Simulation summary

At the mTASK level, YSc2In3Se6 [C2/m] shows a calculated energy gap of 1.28 eV.

According to LDA, AlH2I5 [P1, no. 1] has a calculated energy gap of 2.78 eV.